Calculated properties

## La2InSn in P4/mmm, on the lattice of La2InGa
HSE06 results
remark: without LO-TO splitting
highest optical phonon frequency at Γ: 123 cm⁻¹